Relaxed structures from a DFT study of these cases:
- a Ga vacancy with added 2 H near the interface of Al2SiO5 on GaN(0001)
- a Ga vacancy near the interface of Al2SiO5 on GaN(0001)

They can include metastable forms and reference structures, such as a clean host or a free molecule. Learned potentials proposed many of the starting structures, and made any amorphous part.

A periodic cell (Al30Ga74H6N75O76Si15, charge -1), relaxed in r2SCAN:
276
Lattice="11.4785 0 0 -0.4415 11.47 0 0.5053 -0.5656 23.5528" pbc="T T T"
N 3.592 0.919 0.025
N 7.243 8.605 0.034
N 1.001 10.132 0.036
N 0.473 1.659 0.058
N 2.7 3.96 0.083
N 8.082 5.55 0.067
N 10.287 7.844 0.057
N 9.388 10.869 0.073
Ga 8.464 0.721 0.504
Ga 5.389 1.491 0.497
Ga 7.578 3.733 0.549
Ga 3.644 7.532 0.545
Ga 4.513 4.516 0.584
Ga 1.421 5.293 0.634
Ga 9.88 6.003 0.615
Ga 6.702 6.823 0.623
Ga 5.852 9.827 0.566
Ga 2.824 10.55 0.599
Ga 2.25 2.187 0.691
Ga 10.693 3 0.654
Ga 0.59 8.328 0.66
Ga 8.941 9.077 0.724
Ga -0.325 11.374 0.723
N 8.479 0.684 2.479
N 5.403 1.439 2.472
N 7.607 3.736 2.506
N 4.518 4.496 2.547
N 3.623 7.558 2.525
N 5.853 9.877 2.521
N 2.3 2.185 2.61
N 10.698 2.976 2.594
N 1.433 5.293 2.576
N 9.834 6.037 2.564
N 6.731 6.808 2.568
N 0.569 8.329 2.587
N 8.955 9.095 2.634
N 2.764 10.612 2.553
N -0.337 11.373 2.636
Ga 6.721 0.179 3.174
Ga 3.652 0.918 3.203
Ga 8.917 2.465 3.179
Ga 5.843 3.223 3.156
Ga 2.754 3.994 3.191
Ga 11.149 4.767 3.223
Ga 8.051 5.526 3.187
Ga 4.956 6.292 3.183
Ga 1.896 7.06 3.245
Ga 10.281 7.813 3.243
Ga 7.162 8.588 3.214
Ga 4.087 9.332 3.192
Ga 1.013 10.108 3.248
Ga 9.358 10.89 3.233
Ga 0.536 1.695 3.257
N 6.729 0.18 5.131
N 8.935 2.459 5.131
N 5.848 3.221 5.108
N 2.745 3.983 5.142
N 8.059 5.517 5.125
N 4.957 6.288 5.122
N 7.162 8.596 5.146
N 4.083 9.344 5.138
N 3.64 0.925 5.157
N 0.548 1.691 5.198
N 11.153 4.757 5.162
N 1.878 7.057 5.173
N 10.275 7.827 5.182
N 1 10.115 5.19
N 9.374 10.887 5.173
Ga 4.522 4.511 5.72
Ga 11.584 -0.098 5.837
Ga 8.491 0.686 5.797
Ga 5.403 1.452 5.779
Ga 2.322 2.207 5.813
Ga 10.698 2.978 5.792
Ga 7.61 3.742 5.764
Ga 1.443 5.278 5.802
Ga 9.817 6.034 5.79
Ga 6.712 6.797 5.827
Ga 0.57 8.33 5.846
Ga 8.922 9.091 5.811
Ga 5.835 9.855 5.798
Ga 2.773 10.603 5.837
Ga 3.662 7.554 5.87
N 8.505 0.693 7.746
N 5.395 1.474 7.729
N 10.711 2.978 7.742
N 7.622 3.734 7.718
N 4.502 4.448 7.674
N 1.446 5.282 7.749
N 9.863 6.029 7.728
N 6.796 6.807 7.697
N 3.609 7.585 7.744
N 5.83 9.874 7.747
N 11.579 -0.087 7.8
N 2.319 2.219 7.784
N 0.553 8.36 7.795
N 8.937 9.114 7.757
N 2.76 10.632 7.796
H 4.75 5.42 7.896
Ga 6.721 0.187 8.339
Ga 8.042 5.566 8.294
Ga 7.135 8.532 8.341
Ga 3.652 0.926 8.406
Ga 0.537 1.7 8.391
Ga 8.947 2.479 8.369
Ga 5.858 3.255 8.358
Ga 2.749 4.024 8.391
Ga 11.169 4.767 8.359
Ga 1.939 7.078 8.392
Ga 10.265 7.827 8.359
Ga 4.077 9.263 8.416
Ga 9.356 10.868 8.422
Ga 1.005 10.133 8.463
H 4.807 6.368 9.499
N 8.082 5.551 10.239
N 6.715 0.237 10.268
N 8.953 2.497 10.337
N 5.817 3.279 10.309
N 11.177 4.759 10.32
N 10.302 7.819 10.306
N 7.148 8.583 10.304
N 3.643 0.93 10.383
N 0.508 1.699 10.363
N 2.746 4.014 10.364
N 1.898 7.068 10.35
N 4.07 9.312 10.395
N 9.314 10.868 10.409
N 4.918 6.287 10.516
N 0.982 10.177 10.495
Ga 7.606 3.805 10.846
Ga 9.834 6.045 10.848
Ga 5.408 1.473 10.93
Ga 2.29 2.212 10.883
Ga 6.741 6.795 10.87
Ga 0.573 8.329 10.944
Ga 5.846 9.889 10.889
Ga 11.491 -0.061 11.044
Ga 8.443 0.721 10.956
Ga 10.703 3.012 10.973
Ga 1.438 5.316 10.962
Ga 8.908 9.026 11.002
Ga 4.495 4.492 11.059
Ga 2.819 10.606 11.104
Ga 3.606 7.579 11.179
H 9.032 8.682 12.49
O 5.998 10.361 12.607
O 7.57 3.839 12.7
O 9.796 5.683 12.707
O 6.84 6.415 12.672
O 8.346 1.096 12.834
O 5.45 1.831 12.797
O 2.236 2.1 12.753
O 0.934 8.19 12.77
O 11.088 0.379 12.908
O 11.1 3.163 12.892
O 4.152 4.177 12.927
O 1.196 5.459 12.878
O 3.295 10.466 12.886
O 3.558 7.134 12.962
Al 7.109 2.272 13.404
Al 0.615 1.784 13.512
Al 11.144 4.84 13.483
Al 8.188 5.441 13.495
Al 3.865 2.249 13.606
Al 2.138 6.67 13.819
Al 9.504 0.193 13.88
O 8.129 10.11 14.015
Si 6.442 10.094 14.092
Si 0.539 8.838 14.195
Al 6.348 7.056 14.27
Si 2.867 10.811 14.382
Si 4.272 4.778 14.458
O 10.486 8.921 14.504
O 1.329 10.221 14.453
O 8.125 7.05 14.615
O 5.942 8.662 14.628
O 3.459 0.91 14.664
Al 8.823 8.649 14.844
O 8.725 4.494 14.885
O 5.553 5.617 14.853
O 7.099 2.407 15.078
O 4.089 3.262 15.143
O 2.941 5.518 15.119
O 1.135 7.555 15.103
O 6.463 -0.27 15.162
O 0.782 1.727 15.19
O 11.183 5.247 15.266
O 9.722 0.756 15.467
O 3.545 10.284 15.847
Si 9.749 4.76 16.023
Al 0.082 6.758 16.447
O 8.614 9.237 16.423
Al 1.049 0.815 16.568
Si 6.658 2.443 16.572
Al 5.602 -0.368 16.65
Al 3.611 2.401 16.743
O 5.292 1.525 16.842
O 10.094 3.365 16.839
O 0.747 10.571 16.881
Al 9.48 1.383 17.006
O 1.768 3.514 16.956
Al 2.773 5.049 16.973
O 9.691 6.114 16.96
O 6.593 3.896 17.218
O 2.672 0.978 17.305
O 1.453 6.184 17.427
O 11.144 8.145 17.433
Al 2.647 10.639 17.396
O 7.76 1.607 17.518
Al 11.707 3.242 17.681
O 3.883 6.612 17.694
O 6.706 6.785 17.732
O 3.994 3.883 17.757
Si 8.136 9.707 17.835
O 6.522 10.137 17.76
O 11.301 1.393 17.875
Si 0.38 9.425 17.986
O 9.355 -0.274 18.237
Al 8.426 6.738 18.23
O 2.017 9.059 18.203
O 4.201 10.812 18.219
Si 5.316 6.899 18.522
Al 2.405 7.327 18.454
Al 5.551 4.078 18.596
O 8.432 8.449 18.826
O 11.309 4.107 19.133
Al 5.435 10.066 19.218
O 11.233 10.206 19.218
Al 10.739 0.161 19.251
O 8.82 5.306 19.27
O 4.961 8.307 19.269
Al 7.54 1.726 19.38
O 9.166 2.538 19.414
O 5.377 5.584 19.547
O 6.198 2.813 19.633
Si 9.759 4.082 19.648
O 7.087 0.081 19.965
O 2.064 6.956 20.058
O 10.682 0.903 20.904
O 5.353 10.02 21.079
O 1.746 -0.377 21.296
O 7.676 1.98 21.332
O 1.418 2.562 21.302
O 10.126 3.8 21.274
O 2.33 4.721 21.305
O 9.392 7.305 21.288
O 6.36 7.493 21.334
O 8.044 9.854 21.332
O 4.612 2.611 21.408
O 0.24 8.639 21.445
O 2.933 9.044 21.352
Al 9.441 2.136 21.55
Si 6.245 2.932 21.514
O 6.703 4.475 21.489
Al 5.676 5.872 21.509
O 0.267 6.011 21.46
Si 2.431 6.349 21.498
O 4.059 6.678 21.494
Al 4.611 8.435 21.533
Si 6.758 10.8 21.477
Al 0.462 4.227 21.578
Al 7.934 8.138 21.691
Al 0.834 0.985 21.759
Al 3.052 3.2 21.793
Si 1.524 9.587 21.815
Si 10.875 7.309 21.855
H 4.047 0.351 22.557
H 8.551 4.998 22.599
H 9.898 10.227 22.608
N 7.184 -0.342 23.247
N 9.473 1.929 23.434
N 6.32 2.688 23.41
N 2.318 6.519 23.363
N 11.696 4.164 23.51
N 5.479 5.714 23.519
N 4.634 8.734 23.488

A periodic cell (Al30Ga74H6N75O76Si15, charge -1), relaxed in r2SCAN:
276
Lattice="11.4785 0 0 -0.4415 11.47 0 0.5053 -0.5656 23.5528" pbc="T T T"
N 3.591 0.92 0.021
N 7.241 8.605 0.033
N 1 10.133 0.034
N 0.472 1.66 0.054
N 2.699 3.96 0.076
N 8.08 5.551 0.067
N 10.287 7.844 0.056
N 9.386 10.87 0.071
Ga 8.462 0.722 0.499
Ga 5.387 1.492 0.496
Ga 7.575 3.73 0.544
Ga 3.642 7.53 0.537
Ga 10.691 3 0.647
Ga 4.511 4.513 0.577
Ga 1.421 5.291 0.626
Ga 9.882 6.001 0.606
Ga 6.7 6.824 0.618
Ga 5.851 9.829 0.56
Ga 2.823 10.551 0.592
Ga 2.249 2.189 0.686
Ga 0.59 8.328 0.654
Ga 8.94 9.079 0.717
Ga -0.326 11.377 0.717
N 8.475 0.683 2.476
N 5.401 1.44 2.469
N 7.605 3.735 2.502
N 4.515 4.493 2.538
N 3.62 7.557 2.526
N 5.851 9.877 2.521
N 2.298 2.187 2.604
N 10.696 2.975 2.588
N 1.431 5.293 2.57
N 9.835 6.036 2.559
N 6.729 6.806 2.571
N 0.567 8.331 2.583
N 8.953 9.097 2.63
N 2.763 10.615 2.55
N -0.34 11.375 2.631
Ga 6.718 0.184 3.172
Ga 3.65 0.923 3.201
Ga 8.915 2.464 3.175
Ga 5.839 3.225 3.161
Ga 2.756 3.994 3.195
Ga 11.151 4.763 3.216
Ga 8.055 5.518 3.172
Ga 4.95 6.279 3.17
Ga 1.888 7.057 3.231
Ga 10.279 7.812 3.231
Ga 7.161 8.591 3.2
Ga 4.084 9.336 3.179
Ga 1.01 10.112 3.24
Ga 9.356 10.894 3.227
Ga 0.537 1.698 3.254
N 6.724 0.175 5.128
N 8.932 2.457 5.126
N 5.847 3.223 5.1
N 2.741 3.989 5.132
N 8.062 5.516 5.121
N 4.955 6.284 5.119
N 7.163 8.591 5.146
N 4.075 9.344 5.139
N 3.638 0.931 5.153
N 0.545 1.692 5.193
N 11.151 4.755 5.155
N 1.872 7.06 5.17
N 10.274 7.825 5.174
N 0.995 10.118 5.183
N 9.371 10.886 5.168
Ga 6.716 6.787 5.728
Ga 11.58 -0.091 5.835
Ga 8.485 0.685 5.796
Ga 5.4 1.462 5.789
Ga 2.321 2.218 5.824
Ga 10.693 2.973 5.792
Ga 7.599 3.73 5.765
Ga 4.514 4.497 5.813
Ga 1.443 5.265 5.801
Ga 9.827 6.03 5.777
Ga 3.654 7.55 5.779
Ga 0.563 8.338 5.832
Ga 8.929 9.095 5.797
Ga 5.833 9.86 5.793
Ga 2.764 10.619 5.825
N 8.5 0.678 7.743
N 5.398 1.448 7.728
N 10.696 2.971 7.739
N 7.611 3.725 7.712
N 4.499 4.465 7.681
N 1.439 5.275 7.742
N 9.853 6.032 7.716
N 6.817 6.808 7.668
N 3.578 7.614 7.719
N 8.928 9.089 7.747
N 5.829 9.856 7.745
N 11.566 -0.1 7.795
N 2.295 2.202 7.783
N 0.561 8.361 7.782
N 2.753 10.613 7.786
H 5.939 6.427 8.035
H 4.181 6.886 8.118
Ga 8.093 5.5 8.319
Ga 6.715 0.194 8.352
Ga 3.646 0.937 8.401
Ga 0.53 1.696 8.397
Ga 8.932 2.467 8.375
Ga 5.79 3.296 8.351
Ga 2.818 4.036 8.383
Ga 11.171 4.75 8.364
Ga 1.859 7.048 8.417
Ga 10.271 7.821 8.367
Ga 7.157 8.587 8.385
Ga 9.351 10.862 8.428
Ga 4.077 9.339 8.455
Ga 0.995 10.14 8.475
N 8.073 5.548 10.236
N 6.709 0.221 10.278
N 8.945 2.49 10.337
N 5.813 3.262 10.305
N 11.168 4.757 10.317
N 1.888 7.064 10.343
N 10.299 7.813 10.301
N 7.147 8.566 10.311
N 3.636 0.921 10.373
N 0.499 1.692 10.363
N 2.736 4.005 10.36
N 4.064 9.31 10.392
N 9.308 10.856 10.406
N 4.918 6.284 10.455
N 0.977 10.174 10.489
Ga 7.582 3.798 10.846
Ga 5.4 1.478 10.927
Ga 2.291 2.216 10.878
Ga 9.824 6.04 10.858
Ga 6.659 6.759 10.879
Ga 5.841 9.875 10.905
Ga 11.484 -0.064 11.046
Ga 8.436 0.714 10.962
Ga 10.697 3.007 10.975
Ga 4.507 4.557 10.999
Ga 1.446 5.302 10.962
Ga 0.574 8.326 10.951
Ga 8.904 9.012 11.014
Ga 3.666 7.505 11.143
Ga 2.817 10.603 11.111
H 9.063 8.693 12.501
O 6.007 10.321 12.622
O 2.233 2.077 12.748
O 7.58 3.835 12.701
O 9.809 5.68 12.711
O 6.917 6.449 12.69
O 8.345 1.084 12.837
O 5.454 1.816 12.8
O 0.89 8.203 12.766
O 11.084 0.37 12.908
O 11.104 3.159 12.89
O 4.135 4.153 12.929
O 1.198 5.462 12.877
O 3.304 10.504 12.884
O 3.53 7.181 12.963
Al 7.107 2.268 13.402
Al 0.617 1.775 13.508
Al 11.155 4.835 13.486
Al 8.206 5.435 13.502
Al 3.867 2.267 13.596
Al 2.146 6.664 13.825
Al 9.505 0.185 13.886
O 8.138 10.099 14.031
Si 6.452 10.077 14.11
Si 0.54 8.846 14.199
Al 6.377 7.05 14.282
Si 4.276 4.771 14.446
O 1.341 10.224 14.45
Si 2.872 10.83 14.382
O 10.493 8.938 14.542
O 3.461 0.93 14.676
O 8.151 7.04 14.664
O 5.964 8.651 14.667
O 5.559 5.613 14.834
O 8.741 4.478 14.887
Al 8.833 8.646 14.874
O 7.106 2.402 15.078
O 2.947 5.512 15.12
O 1.138 7.557 15.1
O 6.472 -0.275 15.166
O 0.777 1.722 15.187
O 4.103 3.263 15.154
O 11.19 5.246 15.27
O 9.723 0.755 15.472
O 3.55 10.295 15.845
Si 9.758 4.759 16.029
Al 0.09 6.759 16.443
O 8.626 9.244 16.449
Al 1.053 0.819 16.568
Si 6.664 2.442 16.57
Al 5.604 -0.373 16.651
Al 3.625 2.388 16.73
O 5.303 1.518 16.848
O 10.097 3.367 16.856
O 0.748 10.573 16.881
Al 9.487 1.392 17.005
O 1.758 3.513 16.957
Al 2.773 5.037 16.963
O 9.698 6.109 16.969
O 6.591 3.894 17.219
O 2.675 0.978 17.309
O 1.459 6.18 17.423
O 11.151 8.139 17.439
Al 2.648 10.64 17.392
O 7.769 1.614 17.522
Al 11.709 3.243 17.698
O 3.889 6.612 17.696
O 6.709 6.786 17.74
O 3.989 3.872 17.76
O 6.523 10.134 17.77
O 11.302 1.392 17.881
Si 8.136 9.71 17.855
Si 0.383 9.424 17.984
Al 8.43 6.741 18.231
O 2.021 9.058 18.198
O 4.2 10.807 18.221
O 9.349 -0.271 18.258
Al 2.407 7.324 18.447
Si 5.316 6.898 18.526
Al 5.546 4.074 18.594
O 8.429 8.448 18.846
O 11.314 4.104 19.158
Al 5.431 10.065 19.221
O 11.238 10.204 19.218
Al 10.744 0.159 19.252
O 8.821 5.31 19.277
O 4.96 8.303 19.284
Al 7.541 1.723 19.378
O 9.165 2.541 19.432
O 5.377 5.579 19.55
O 6.202 2.814 19.635
Si 9.756 4.087 19.657
O 7.079 0.082 19.966
O 2.066 6.959 20.052
O 10.684 0.902 20.906
O 5.351 10.02 21.084
O 1.75 -0.375 21.296
O 7.672 1.971 21.336
O 1.419 2.561 21.297
O 10.119 3.806 21.285
O 2.329 4.721 21.299
O 9.392 7.303 21.292
O 6.36 7.489 21.337
O 8.042 9.858 21.335
O 4.612 2.61 21.406
O 0.238 8.642 21.446
O 2.932 9.041 21.354
Al 9.439 2.136 21.542
Si 6.245 2.929 21.508
O 6.705 4.472 21.493
Al 5.675 5.867 21.502
O 0.273 6.015 21.46
Si 2.427 6.349 21.492
O 4.058 6.674 21.496
Al 4.612 8.43 21.522
Si 6.754 10.803 21.477
Al 0.461 4.227 21.563
Al 7.934 8.139 21.684
Al 0.835 0.986 21.755
Al 3.051 3.2 21.786
Si 1.525 9.588 21.813
Si 10.876 7.311 21.853
H 4.047 0.353 22.553
H 8.548 4.998 22.599
H 9.897 10.229 22.605
N 7.181 -0.343 23.249
N 9.471 1.928 23.43
N 6.318 2.687 23.408
N 2.317 6.519 23.361
N 11.696 4.163 23.503
N 5.479 5.713 23.519
N 4.633 8.733 23.487

A periodic cell (Al30Ga74H6N75O76Si15, charge -1), relaxed in r2SCAN:
276
Lattice="11.4785 0 0 -0.4415 11.47 0 0.5053 -0.5656 23.5528" pbc="T T T"
N 3.594 0.928 0.025
N 7.245 8.613 0.036
N 1.003 10.14 0.034
N 0.477 1.667 0.057
N 2.703 3.968 0.08
N 8.084 5.558 0.07
N 10.291 7.85 0.056
N 9.391 10.877 0.072
Ga 8.466 0.728 0.503
Ga 5.39 1.5 0.501
Ga 7.578 3.738 0.55
Ga 3.647 7.539 0.545
Ga 4.515 4.522 0.583
Ga 1.426 5.299 0.635
Ga 9.885 6.01 0.613
Ga 6.703 6.831 0.625
Ga 5.854 9.838 0.564
Ga 2.826 10.56 0.598
Ga 2.253 2.198 0.694
Ga 10.696 3.006 0.654
Ga 0.594 8.335 0.658
Ga 8.946 9.086 0.72
Ga -0.321 11.383 0.722
N 8.481 0.692 2.478
N 5.405 1.452 2.473
N 7.608 3.743 2.507
N 4.52 4.504 2.541
N 3.626 7.566 2.524
N 5.855 9.888 2.519
N 2.303 2.197 2.612
N 10.701 2.984 2.594
N 1.438 5.3 2.576
N 9.841 6.044 2.563
N 6.733 6.815 2.575
N 0.574 8.337 2.585
N 8.961 9.105 2.631
N 2.767 10.623 2.552
N -0.333 11.382 2.635
Ga 6.721 0.194 3.174
Ga 3.654 0.93 3.207
Ga 8.919 2.472 3.179
Ga 5.839 3.237 3.171
Ga 2.764 4.004 3.208
Ga 11.158 4.772 3.222
Ga 8.06 5.527 3.174
Ga 4.95 6.291 3.183
Ga 1.899 7.066 3.245
Ga 10.288 7.82 3.237
Ga 7.166 8.604 3.197
Ga 4.088 9.342 3.188
Ga 1.017 10.117 3.247
Ga 9.362 10.902 3.229
Ga 0.542 1.706 3.26
N 6.73 0.19 5.129
N 8.936 2.466 5.131
N 5.846 3.238 5.113
N 2.753 3.999 5.148
N 8.069 5.523 5.123
N 4.96 6.297 5.122
N 7.172 8.609 5.141
N 4.085 9.357 5.133
N 3.641 0.939 5.159
N 0.551 1.7 5.199
N 11.157 4.763 5.162
N 1.883 7.064 5.173
N 10.282 7.833 5.179
N 1.002 10.123 5.189
N 9.377 10.896 5.171
Ga 6.721 6.805 5.709
Ga 11.589 -0.087 5.836
Ga 8.49 0.693 5.796
Ga 5.401 1.471 5.79
Ga 2.328 2.227 5.828
Ga 10.699 2.982 5.793
Ga 7.6 3.738 5.764
Ga 4.523 4.528 5.84
Ga 1.453 5.28 5.807
Ga 9.831 6.039 5.778
Ga 0.581 8.337 5.846
Ga 8.936 9.103 5.795
Ga 5.832 9.871 5.789
Ga 2.775 10.619 5.835
Ga 3.665 7.565 5.867
N 8.503 0.686 7.746
N 5.399 1.45 7.733
N 10.698 2.981 7.743
N 7.608 3.725 7.718
N 4.511 4.462 7.718
N 9.834 6.037 7.722
N 6.797 6.822 7.655
N 3.629 7.617 7.738
N 8.927 9.094 7.749
N 5.829 9.875 7.742
N 11.566 -0.095 7.8
N 2.294 2.213 7.791
N 1.44 5.284 7.751
N 0.559 8.356 7.795
N 2.75 10.644 7.794
H 5.841 6.535 7.899
Ga 6.716 0.195 8.343
Ga 8.063 5.509 8.301
Ga 3.644 0.943 8.4
Ga 0.53 1.7 8.391
Ga 8.937 2.473 8.369
Ga 5.794 3.279 8.35
Ga 2.811 4.043 8.373
Ga 11.171 4.766 8.355
Ga 1.964 7.067 8.383
Ga 10.278 7.825 8.362
Ga 7.145 8.602 8.354
Ga 4.06 9.293 8.418
Ga 9.353 10.866 8.421
Ga 1.002 10.135 8.462
H 4.731 6.229 9.488
N 8.062 5.547 10.23
N 6.71 0.223 10.274
N 8.944 2.492 10.337
N 5.812 3.26 10.319
N 11.163 4.759 10.315
N 1.894 7.061 10.341
N 10.294 7.814 10.306
N 7.133 8.567 10.295
N 3.634 0.925 10.384
N 0.494 1.692 10.365
N 2.732 4.006 10.369
N 4.061 9.309 10.395
N 9.303 10.855 10.409
N 4.902 6.259 10.501
N 0.974 10.173 10.493
Ga 7.588 3.791 10.846
Ga 9.824 6.04 10.848
Ga 5.4 1.464 10.931
Ga 2.28 2.209 10.878
Ga 6.715 6.78 10.875
Ga 0.574 8.323 10.938
Ga 5.832 9.884 10.892
Ga 11.483 -0.066 11.044
Ga 8.435 0.715 10.958
Ga 10.695 3.008 10.971
Ga 1.434 5.306 10.952
Ga 8.899 9.017 11.003
Ga 4.482 4.465 11.058
Ga 2.811 10.606 11.107
Ga 3.602 7.565 11.164
H 8.994 8.659 12.488
O 6 10.328 12.611
O 7.562 3.837 12.701
O 9.783 5.679 12.703
O 6.831 6.418 12.671
O 8.336 1.089 12.835
O 5.442 1.816 12.804
O 2.226 2.088 12.752
O 0.934 8.186 12.763
O 11.077 0.374 12.909
O 11.092 3.161 12.89
O 4.144 4.16 12.934
O 1.187 5.46 12.872
O 3.293 10.466 12.888
O 3.558 7.128 12.951
Al 7.098 2.267 13.405
Al 0.607 1.78 13.511
Al 11.138 4.839 13.479
Al 8.179 5.436 13.498
Al 3.854 2.243 13.607
Al 2.139 6.664 13.81
Al 9.496 0.19 13.882
O 8.128 10.103 14.022
Si 6.441 10.083 14.1
Si 0.538 8.83 14.189
Al 6.339 7.052 14.274
Si 2.861 10.808 14.383
Si 4.269 4.767 14.461
O 10.482 8.902 14.495
O 1.323 10.214 14.451
O 8.117 7.043 14.615
O 5.94 8.657 14.649
O 3.446 0.906 14.669
O 5.552 5.607 14.85
Al 8.821 8.64 14.849
O 8.724 4.49 14.885
O 7.097 2.406 15.079
O 4.085 3.255 15.15
O 2.94 5.514 15.117
O 1.138 7.55 15.096
O 6.459 -0.271 15.158
O 0.772 1.726 15.189
O 11.18 5.248 15.263
O 9.714 0.754 15.468
O 3.542 10.282 15.847
Si 9.748 4.76 16.023
Al 0.084 6.758 16.442
O 8.618 9.232 16.428
Al 5.6 -0.369 16.649
Al 1.051 0.818 16.568
Si 6.658 2.443 16.573
Al 3.612 2.4 16.749
O 5.293 1.524 16.845
O 10.093 3.365 16.84
O 0.747 10.574 16.88
Al 9.481 1.385 17.006
O 1.766 3.514 16.958
Al 2.772 5.048 16.972
O 9.689 6.114 16.959
O 6.59 3.898 17.217
O 2.672 0.979 17.31
O 1.454 6.184 17.426
O 11.146 8.146 17.425
Al 2.646 10.64 17.397
O 7.762 1.611 17.52
Al 11.705 3.243 17.684
O 3.884 6.614 17.694
O 6.707 6.787 17.729
O 3.992 3.884 17.762
Si 8.136 9.708 17.836
O 6.524 10.14 17.758
O 11.3 1.394 17.876
Si 0.379 9.425 17.983
O 9.355 -0.273 18.238
Al 8.426 6.741 18.23
O 2.015 9.06 18.202
O 4.201 10.811 18.218
Si 5.317 6.903 18.521
Al 2.405 7.328 18.453
Al 5.551 4.082 18.597
O 8.43 8.451 18.83
O 11.309 4.112 19.134
Al 5.437 10.07 19.218
O 11.232 10.204 19.216
Al 10.74 0.161 19.252
O 8.82 5.311 19.272
O 4.964 8.311 19.269
Al 7.541 1.73 19.381
O 9.167 2.543 19.418
O 5.38 5.588 19.547
O 6.201 2.818 19.634
Si 9.759 4.088 19.65
O 7.087 0.086 19.962
O 2.067 6.96 20.058
O 10.684 0.906 20.904
O 5.355 10.025 21.079
O 1.747 -0.372 21.293
O 7.676 1.982 21.332
O 1.42 2.568 21.3
O 10.127 3.804 21.276
O 2.331 4.727 21.305
O 9.393 7.313 21.289
O 6.363 7.499 21.335
O 8.046 9.863 21.333
O 4.614 2.617 21.407
O 0.243 8.644 21.444
O 2.935 9.048 21.351
Al 9.443 2.14 21.549
Si 6.247 2.937 21.514
O 6.707 4.48 21.489
Al 5.68 5.877 21.509
O 0.264 6.014 21.457
Si 2.437 6.354 21.498
O 4.063 6.683 21.494
Al 4.613 8.44 21.533
Si 6.758 10.807 21.477
Al 0.463 4.233 21.578
Al 7.936 8.146 21.691
Al 0.836 0.991 21.758
Al 3.054 3.206 21.791
Si 1.527 9.593 21.814
Si 10.877 7.315 21.853
H 4.049 0.362 22.558
H 8.551 5.006 22.602
H 9.903 10.236 22.606
N 7.185 -0.335 23.247
N 9.475 1.936 23.434
N 6.322 2.695 23.409
N 2.321 6.526 23.362
N 11.7 4.17 23.51
N 5.483 5.721 23.519
N 4.636 8.742 23.488
